{"formula": "Zr2SSeTe2", "sg": "R3m", "xc": "rVV10", "V/N [Å3/atom]": 27.9}
{"formula": "CuFe2IO6", "sg": "R3, rhombohedral", "xc": "r²SCAN+rVV10", "remark": "doubtful", "effective mass of electrons [mₑ]": 3.88}
{"formula": "Cd2Be2S3Se", "sg": "R3m, rhombohedral", "xc": "GGA-PBEsol", "formation energy from the elements [eV/atom]": -0.69}
{"formula": "cubic Laves phase TaCo2", "xc": "GGA-PBEsol", "lowest optical-branch frequency at the BZ center (negative for an imaginary mode) [cm⁻¹]": -66.61}